DFT results

formula & space group & system & method & remark & result \\
\hline
RbGeO6I & P312 & neutral vacant O site (Vac_{O}), periodic cell with 27 atoms & r²SCAN & - & average outward displacement of the defect's nearest neighbors 0.100 angstrom; largest displacement of a host atom 0.429 angstrom \\
GeSiC3 & Cm & neutral vacant C site (Vac_{C}) (site 3 of 6), periodic cell with 30 atoms & r²SCAN & - & average outward displacement of the defect's nearest neighbors 0.227 angstrom; largest displacement of a host atom 1.650 angstrom \\
BaSrZnAl & R3m & neutral Sr vacancy, 28-atom cell & r²SCAN & - & average outward displacement of the defect's nearest neighbors 0.022 angstrom; largest displacement of a host atom 0.082 angstrom \\
ScVPd14 & P4/mmm & neutral Pd vacancy (site 2 of 5), 32-atom cell & r²SCAN & - & average outward displacement of the defect's nearest neighbors -0.028 angstrom; largest displacement of a host atom 0.035 angstrom \\
CdMgSe2 & Pmc2_1 & neutral vacant Se site (Vac_{Se}) (site 1 of 2), periodic cell with 32 atoms & GGA-PBEsol & - & average outward displacement of the defect's nearest neighbors -0.267 angstrom; largest displacement of a host atom 0.718 angstrom \\
MoNbN & P4/nmm & neutral vacant Nb site (Vac_{Nb}), periodic cell with 24 atoms & r²SCAN & - & average outward displacement of the defect's nearest neighbors 0.079 angstrom; largest displacement of a host atom 0.088 angstrom \\
DyIr2Si2 & I4/mmm & neutral Ir vacancy, 25-atom cell & GGA-PBEsol & - & average outward displacement of the defect's nearest neighbors -0.207 angstrom; largest displacement of a host atom 0.212 angstrom \\
GaIn7P8 & Fmm2 & neutral P on the In site (P_{In}) (site 1 of 3), periodic cell with 32 atoms & r²SCAN & - & average outward displacement of the defect's nearest neighbors -0.120 angstrom; largest displacement of a host atom 0.190 angstrom \\
Ga4SrBaO8 & P-31m & neutral vacant Ga site (Vac_{Ga}), periodic cell with 42 atoms & r²SCAN & - & average outward displacement of the defect's nearest neighbors 0.242 angstrom; largest displacement of a host atom 0.292 angstrom \\
Mg2Ca6Sr & P4/mmm & neutral vacant Ca site (Vac_{Ca}) (site 2 of 3), periodic cell with 36 atoms & r²SCAN & - & average outward displacement of the defect's nearest neighbors -0.048 angstrom; largest displacement of a host atom 0.305 angstrom \\
scheelite-type LuPO4 & - & neutral vacant Lu site (Vac_{Lu}), periodic cell with 24 atoms & r²SCAN & - & average outward displacement of the defect's nearest neighbors 0.094 angstrom; largest displacement of a host atom 0.188 angstrom \\
IrSc3O & Cmcm & neutral Ir on the Sc site (Ir_{Sc}) (15-fold site), periodic cell with 30 atoms & r²SCAN & doubtful: a label or description may not fit the structure that was computed & average outward displacement of the defect's nearest neighbors 0.247 angstrom \\
InAl3B2P6 & P1 & neutral Al vacancy (site 2 of 3), 24-atom cell & r²SCAN & doubtful: the cell, or its vacuum, may be too small for this result & average outward displacement of the defect's nearest neighbors 0.264 angstrom; largest displacement of a host atom 0.712 angstrom \\
NpNa4O5 & I4/m & neutral vacant O site (Vac_{O}) (6-fold site), periodic cell with 30 atoms & GGA-PBEsol & - & average outward displacement of the defect's nearest neighbors 0.066 angstrom; largest displacement of a host atom 0.149 angstrom \\
PtSTe & C2/m & neutral vacant Pt site (Vac_{Pt}), periodic cell with 36 atoms & r2SCAN+D3(BJ) & - & average outward displacement of the defect's nearest neighbors 0.007 angstrom; largest displacement of a host atom 0.511 angstrom \\
B2 ScZn & Pm-3m & neutral Zn vacancy, 32-atom cell & r²SCAN & - & average outward displacement of the defect's nearest neighbors -0.058 angstrom; largest displacement of a host atom 0.058 angstrom \\
Ga6P2AsSb3 & P1 & neutral vacant Ga site (Vac_{Ga}) (site 6 of 6), periodic cell with 24 atoms & r²SCAN & - & average outward displacement of the defect's nearest neighbors -0.256 angstrom; largest displacement of a host atom 0.360 angstrom \\
W3V4 & I4/mmm & neutral vacant W site (Va_{W}) (14-fold site), periodic cell with 35 atoms & r²SCAN & - & average outward displacement of the defect's nearest neighbors -0.033 angstrom; largest displacement of a host atom 0.072 angstrom \\
CuZr4Mg & P4/mmm & neutral vacant Cu site (Vac_{Cu}), periodic cell with 24 atoms & r²SCAN & - & average outward displacement of the defect's nearest neighbors -0.042 angstrom; largest displacement of a host atom 0.078 angstrom \\
RhCaGeSi2 & I4mm & neutral vacant Ge site (Vac_{Ge}), periodic cell with 25 atoms & r²SCAN & - & average outward displacement of the defect's nearest neighbors 0.123 angstrom; largest displacement of a host atom 0.184 angstrom \\
Ti2Al & P-62m & neutral Al vacancy, 36-atom cell & r²SCAN & - & average outward displacement of the defect's nearest neighbors -0.006 angstrom; largest displacement of a host atom 0.064 angstrom \\
Sc5Y3N8 & Pm & neutral vacant N site (Vac_{N}) (site 1 of 8), periodic cell with 32 atoms & r²SCAN & - & average outward displacement of the defect's nearest neighbors 0.084 angstrom; largest displacement of a host atom 0.094 angstrom \\
W14TaTi & Cmmm & neutral vacant W site (Vac_{W}) (site 5 of 6), periodic cell with 32 atoms & r²SCAN & - & average outward displacement of the defect's nearest neighbors -0.032 angstrom; largest displacement of a host atom 0.037 angstrom \\
Y2Ga3Al3 & R-3m & neutral Y-on-Ga antisite, 32-atom cell & r²SCAN & - & average outward displacement of the defect's nearest neighbors 0.064 angstrom; largest displacement of a host atom 0.564 angstrom \\